Computed values

amorphous phase of InGaZnO4 (270 K/ps quench), In atom (bonded to 5 O at 2.00 to 2.35 Å), melt-quench model no. 3, without defects by r²SCAN with semicore states (remark: such values missed their lab check, which had only other elements; a learned potential made the glass; the sign means little, as η is near 1) → QCC C_Q for In-115 -312 MHz
amorphous In-Ga-Zn oxide (In:Ga:Zn = 10:1:1), In atom (bonded to 5 O; 2.87 Å from the defect) at an O vacancy holding two H (charge 0; as two H on metals; the missing O was bonded to 3 In and 1 Zn; nearest metals In at 2.1 Å, In at 2.2 Å, Zn at 2.3 Å, In at 3.1 Å and In at 3.2 Å) by HSE06 on r²SCAN geometries (remark: such values missed their lab check, which had only other elements; a learned potential made the glass) → QCC C_Q for In-115 276 MHz
a-InGaZnO (In:Ga:Zn = 2:1:1), In atom (bonded to 5 O at 2.07 to 2.40 Å), melt-quench model no. 4, without defects by r²SCAN with semicore states (remark: such values missed their lab check, which had only other elements; a learned potential made the glass; the sign means little, as η is near 1) → QCC C_Q for In-115 388 MHz
amorphous In-Zn oxide (In:Zn = 2:1), In atom (bonded to 6 O at 2.15 to 2.34 Å), defect-free, quenched sample 2 by HSE06 on r²SCAN geometries (remark: such values missed their lab check, which had only other elements; a learned potential made the glass) → QCC C_Q for In-115 -143 MHz
amorphous In-Ga-Zn oxide (In:Ga:Zn = 3:1:2), In atom (with a share of the trapped electrons; neighbours O at 2.15, 2.21, 2.21 and 2.25 Å; nearest metal In at 3.01 Å; 1.31 Å from the defect) at an O vacancy (charge 0; the missing O was bonded to 3 In; nearest metals In at 1.3 Å, In at 1.9 Å, In at 2.6 Å, In at 3.6 Å and Zn at 3.8 Å) by LAK on r²SCAN geometries (remark: such values missed their lab check, which had only other elements; a learned potential made the glass) → QCC C_Q for In-115 120 MHz, electric field gradient asymmetry parameter 0.74
non-crystalline In-Ga oxide of metal composition In:Ga = 3:1, In atom (bonded to 5 O; 2.45 Å from the defect) at interstitial H (charge +1; as a hydroxyl; nearest metals In at 2.5 Å, In at 2.6 Å, In at 2.8 Å, In at 2.9 Å and In at 2.9 Å) by DFT-r2SCAN (remark: such values missed their lab check, which had only other elements; a learned potential made the glass) → QCC C_Q for In-115 -263 MHz, electric field gradient asymmetry parameter 0.79
non-crystalline In-Zn oxide of metal composition In:Zn = 1:3, In atom (bonded to 5 O; to 6 O without the defect; 2.43 Å from the defect) at an O vacancy holding one H (charge +1; as H on metal; the missing O was bonded to 2 In and 2 Zn; nearest metals Zn at 1.8 Å, In at 2.2 Å, In at 2.4 Å, Zn at 2.6 Å and Zn at 3.0 Å) by DFT-r2SCAN (remark: such values missed their lab check, which had only other elements; a learned potential made the glass) → QCC C_Q for In-115 -119 MHz, electric field gradient asymmetry parameter 0.85
amorphous In-Ga-Zn oxide (In:Ga:Zn = 3:1:1), In atom (bonded to 6 O at 2.14 to 2.28 Å), defect-free, quenched sample 2 by HSE06 on r²SCAN geometries (remark: such values missed their lab check, which had only other elements; a learned potential made the glass) → QCC C_Q for In-115 -186 MHz
a-InGaZnO (In:Ga:Zn = 5:1:3), In atom (bonded to 5 O at 2.05 to 2.29 Å), melt-quench model no. 2, without defects by r²SCAN with semicore states (remark: such values missed their lab check, which had only other elements; a learned potential made the glass) → QCC C_Q for In-115 -297 MHz
glassy In2O3, In atom (bonded to 6 O at 2.13 to 2.29 Å) (the lower in coupling of 2 such), melt-quench model no. 4, without defects by DFT-r2SCAN (remark: such values missed their lab check, which had only other elements; a learned potential made the glass) → QCC C_Q for In-115 129 MHz, electric field gradient asymmetry parameter 0.88
a-InGaZnO (In:Ga:Zn = 1:1:2), In atom (bonded to 6 O; 3.24 Å from the defect) at an O vacancy holding one H (charge -1; as H on metal; the missing O was bonded to 1 Ga and 2 Zn; nearest metals Zn at 1.6 Å, Zn at 1.9 Å, Ga at 2.0 Å, Zn at 2.9 Å and Ga at 3.3 Å) by DFT-r2SCAN (remark: such values missed their lab check, which had only other elements; a learned potential made the glass; it may ionize in a larger cell; metals trap two of the electrons, and in HSE06 such forms are almost never as stable as charge +1) → QCC C_Q for In-115 191 MHz, electric field gradient asymmetry parameter 0.67
amorphous In-Ga-Zn oxide (In:Ga:Zn = 4:1:1), In atom (bonded to 5 O; 3.63 Å from the defect) at an O vacancy holding one H (charge -1; as H on metal; the missing O was bonded to 3 In and 1 Ga; nearest metals In at 1.6 Å, In at 1.7 Å, In at 2.5 Å, In at 3.3 Å and In at 3.4 Å) by HSE06 on r²SCAN geometries (remark: such values missed their lab check, which had only other elements; a learned potential made the glass; it may ionize in a larger cell; metals trap two of the electrons, and in HSE06 such forms are almost never as stable as charge +1) → QCC C_Q for In-115 -191 MHz